Simulation summary

[HSE] In2Nb5V [#139]: DOS near EF (about ±0.4 eV) = 0.445 states/eV per atom, polycrystalline shear modulus in the Voigt-Reuss-Hill approximation = 55.40 GPa, Hill Young's modulus EH = 148.3 GPa, highest zone-center phonon frequency of the computed cell = 255.4 cm-1, enthalpy of mixing ΔH_mix from the P4/mmm end members Nb3In and V3In = 17.99 meV atom⁻¹, isotropic Poisson ratio (VRH) = 0.339